Computed values

Q: What does r2SCAN meta-GGA give for KTaN2 in #122?
A: The volume per atom is 18.3 Å^3/atom.

Q: What does r2SCAN meta-GGA give for a neutral gallium antisite on the antimony site (next to 3 Al and 1 Ga) in ordered Ga0.25Al0.75As0.5Sb0.5 in #160 (32-atom cell, from the pure elements) (remark: doubtful)?
A: The formation energy E_f is 1.55 eV.

Q: What does rSCAN give for a neutral missing oxygen atom in BaOsTeO6 in #149 (27-atom cell, from the pure elements) (remark: doubtful: it includes the strain energy of another functional's geometry)?
A: The formation energy E_f is 3.40 eV.

Q: What does DFT (PBEsol) give for FeRhNi2 in #123?
A: The incompressibility is 231 GPa.